First-principles data

Within HSE06, the point defect Al_La in hexagonal La2O3 (charge -1, spin 1/2, about Cs symmetry, nucleus: La with 7 O at 2.34 to 2.88 Å, 3.74 Å from the atom with the most spin) (remark: hardly checked against measurements for such a metal; the cell is far too small for this state; the orbital term is left out, and may be large; the isotropic part lacks core polarization) is found to have a ¹³⁹La Fermi contact hyperfine coupling of 31.4 MHz and a ¹³⁹La dipolar hyperfine term A_dip (A∥ = A_iso + 2A_dip) of 5.28 MHz.